Simulation summary

At the HSE level, In2MgSSeTe2 (space group Cm) shows an energy relative to the P1 ordering with 67% unlike pairs of 11.54 meV per atom.